scalar-relativistic r2SCAN gives the Sr + W system (two neutral atoms in free space) (lowest electronic state found, positive when W carries the partial positive charge) a dipole moment μ at an interatomic distance of 0.35 Å of -2.59 D, a dipole moment μ at an interatomic distance of 0.4 Å of -0.43 D, a dipole moment μ at an interatomic distance of 0.45 Å of 1.31 D, a dipole moment μ at an interatomic distance of 0.5 Å of -1.76 D, a dipole moment μ at an interatomic distance of 0.6 Å of -1.98 D and a dipole moment μ at an interatomic distance of 0.7 Å of -1.63 D. scalar-relativistic r2SCAN predicts that the Br + Pd system (two neutral atoms in free space) (lowest electronic state found, positive when Pd carries the partial positive charge) has a dipole moment μ at an interatomic distance of 1.3 Å of 1.09 D, a dipole moment μ at an interatomic distance of 1.4 Å of 1.39 D, a dipole moment μ at an interatomic distance of 1.5 Å of 1.59 D, a dipole moment μ at an interatomic distance of 1.6 Å of 1.76 D, a dipole moment μ at an interatomic distance of 1.8 Å of 2.11 D and a dipole moment μ at an interatomic distance of 2 Å of 2.59 D. PBE0-D3(BJ) gives gaseous TaI3 a magnitude of the electric dipole moment, μ of 1.05 D, a HOMO energy (E_HOMO) of -5.64 eV, a computed ε_LUMO − ε_HOMO of 2.37 eV, a vibrational energy at 0 K of 4.2 kJ mol⁻¹ and a standard molar entropy at 298 K of 410 J/(mol K). ωB97M-V without VV10//ωB97X-D3(BJ) predicts that gaseous InMe(OMe)2 (name: dimethoxo(methyl)indium) has a μ_tot of 0.91 D. ωB97M-V without VV10//ωB97X-D3(BJ) gives gaseous MoCl4(NEt2) (name: tetrachloro(diethylamido)molybdenum) a μ_tot of 6.70 D. ωB97M-V without VV10//ωB97X-D3(BJ) gives gaseous MoCl3I (name: trichloroiodomolybdenum) a μ_tot of 0.23 D. PBE0-D3(BJ) predicts that gaseous S(OMe)2 has a molecular dipole of 1.28 D, an E(HOMO) of -6.36 eV, a computed energy difference between the LUMO and the HOMO of 6.22 eV, a zero-point vibrational correction of 224.3 kJ mol⁻¹, a standard molar entropy at 298 K of 341 J/(mol K) and a harmonic vibrational frequency of the most intense IR band of 1036 cm⁻¹. PBE0-D3(BJ) predicts that gaseous Y(triaz)3 (triaz: 1,3-diisopropyltriazenido) has a molecular dipole of 0.00 D, an E(HOMO) of -6.14 eV, a computed energy difference between the LUMO and the HOMO of 5.11 eV, a zero-point vibrational correction of 1603.7 kJ mol⁻¹, a standard molar entropy at 298 K of 909 J/(mol K) and a harmonic vibrational frequency of the most intense IR band of 1397 cm⁻¹. rev-vdW-DF2 predicts that gaseous GaC4H12N, the monomer of Ga2(NHtBu)2H4 (from the crystal with space group Pccn, 4 formula units per primitive cell) has a total dipole moment μ_tot of 1.18 D. ωB97X-D3(BJ) predicts that gaseous Sn(SiH3)Cl has a μ_tot of 2.70 D. scalar-relativistic r2SCAN predicts that an isolated pair of neutral Pd and Hg atoms (lowest electronic state found, positive if the Hg end is positive) has a dipole moment μ at an interatomic distance of 0.4 Å of 0.41 D, a dipole moment μ at an interatomic distance of 0.45 Å of -2.07 D, a dipole moment μ at an interatomic distance of 0.5 Å of -5.56 D, a dipole moment μ at an interatomic distance of 0.6 Å of 1.96 D, a dipole moment μ at an interatomic distance of 0.7 Å of 1.26 D and a dipole moment μ at an interatomic distance of 0.8 Å of 1.27 D. scalar-relativistic r2SCAN gives an isolated pair of neutral N and Nb atoms (lowest electronic state found, positive if the Nb end is positive) a dipole moment μ at an interatomic distance of 0.45 Å of 0.56 D, a dipole moment μ at an interatomic distance of 0.5 Å of 0.17 D, a dipole moment μ at an interatomic distance of 0.6 Å of -0.31 D, a dipole moment μ at an interatomic distance of 0.7 Å of 0.66 D, a dipole moment μ at an interatomic distance of 0.8 Å of 0.98 D and a dipole moment μ at an interatomic distance of 0.9 Å of 1.05 D. scalar-relativistic r2SCAN predicts that the Sr + Mo system (two neutral atoms in free space) (lowest electronic state found, positive when Mo carries the partial positive charge) has a dipole moment μ at an interatomic distance of 0.3 Å of -1.67 D, a dipole moment μ at an interatomic distance of 0.4 Å of 3.32 D, a dipole moment μ at an interatomic distance of 0.45 Å of -0.83 D, a dipole moment μ at an interatomic distance of 0.5 Å of -0.79 D, a dipole moment μ at an interatomic distance of 0.6 Å of -0.78 D and a dipole moment μ at an interatomic distance of 0.7 Å of -0.99 D. scalar-relativistic r2SCAN predicts that the B + V system (two neutral atoms in free space) (lowest electronic state found, positive when V carries the partial positive charge) has a dipole moment μ at an interatomic distance of 0.8 Å of 3.10 D, a dipole moment μ at an interatomic distance of 0.9 Å of 0.01 D, a dipole moment μ at an interatomic distance of 1 Å of 2.66 D, a dipole moment μ at an interatomic distance of 1.1 Å of 4.09 D, a dipole moment μ at an interatomic distance of 1.2 Å of 4.75 D and a dipole moment μ at an interatomic distance of 1.3 Å of 5.09 D. ωB97M-V without VV10//ωB97X-D3(BJ) predicts that gaseous Sb(OH)3 (name: trihydroxoantimony) has a μ_tot of 1.73 D. scalar-relativistic r2SCAN gives the Cu + Se system (two neutral atoms in free space) (lowest electronic state found, positive when Se carries the partial positive charge) a dipole moment μ at an interatomic distance of 1.2 Å of -1.04 D, a dipole moment μ at an interatomic distance of 1.3 Å of -1.54 D, a dipole moment μ at an interatomic distance of 1.4 Å of -1.93 D, a dipole moment μ at an interatomic distance of 1.5 Å of -2.25 D, a dipole moment μ at an interatomic distance of 1.6 Å of -2.53 D and a dipole moment μ at an interatomic distance of 1.8 Å of -2.98 D. ωB97M-V without VV10//ωB97X-D3(BJ) predicts that gaseous GeCl3(NEt2) (name: trichloro(diethylamino)germane) has a μ_tot of 2.94 D. PBE0-D3(BJ) gives gaseous Ir(Me-amd)(cod) (Me-amd: N,N'-dimethylacetamidinato, cod: 1,5-cyclooctadiene) a molecular dipole of 2.66 D, an E(HOMO) of -5.32 eV, a computed energy difference between the LUMO and the HOMO of 4.70 eV, a zero-point vibrational correction of 825.4 kJ mol⁻¹, a standard molar entropy at 298 K of 543 J/(mol K) and a harmonic vibrational frequency of the most intense IR band of 2992 cm⁻¹. scalar-relativistic r2SCAN predicts that an isolated pair of neutral V and La atoms (lowest electronic state found, positive if the La end is positive) has a dipole moment μ at an interatomic distance of 1.3 Å of 1.06 D, a dipole moment μ at an interatomic distance of 1.4 Å of 1.02 D, a dipole moment μ at an interatomic distance of 1.5 Å of 0.83 D, a dipole moment μ at an interatomic distance of 1.6 Å of 0.81 D, a dipole moment μ at an interatomic distance of 1.8 Å of 1.41 D and a dipole moment μ at an interatomic distance of 2 Å of 3.99 D. scalar-relativistic r2SCAN predicts that the Mn + Hg system (two neutral atoms in free space) (lowest electronic state found, positive when Hg carries the partial positive charge) has a dipole moment μ at an interatomic distance of 0.3 Å of -2.02 D, a dipole moment μ at an interatomic distance of 0.35 Å of 1.81 D, a dipole moment μ at an interatomic distance of 0.4 Å of 2.72 D, a dipole moment μ at an interatomic distance of 0.45 Å of 3.05 D, a dipole moment μ at an interatomic distance of 0.5 Å of 2.15 D and a dipole moment μ at an interatomic distance of 0.6 Å of -0.37 D. ωB97M-V without VV10//ωB97X-D3(BJ) predicts that gaseous SnMe(OMe)2 (name: dimethoxo(methyl)tin) has a μ_tot of 1.30 D. scalar-relativistic r2SCAN gives an isolated pair of neutral P and Ta atoms (lowest electronic state found, positive if the Ta end is positive) a dipole moment μ at an interatomic distance of 2 Å of 3.76 D. PBE0-D3(BJ) predicts that gaseous SnCl3(OSiMe3) has a molecular dipole of 1.95 D, an E(HOMO) of -8.40 eV, a computed energy difference between the LUMO and the HOMO of 5.73 eV, a zero-point vibrational correction of 312.1 kJ mol⁻¹, a standard molar entropy at 298 K of 532 J/(mol K) and a harmonic vibrational frequency of the most intense IR band of 934 cm⁻¹. scalar-relativistic r2SCAN predicts that the Na + W system (two neutral atoms in free space) (lowest electronic state found, positive when W carries the partial positive charge) has a dipole moment μ at an interatomic distance of 1.2 Å of -2.39 D, a dipole moment μ at an interatomic distance of 1.3 Å of -2.28 D, a dipole moment μ at an interatomic distance of 1.4 Å of -2.07 D, a dipole moment μ at an interatomic distance of 1.5 Å of -2.17 D, a dipole moment μ at an interatomic distance of 1.6 Å of -4.31 D and a dipole moment μ at an interatomic distance of 1.8 Å of -3.34 D.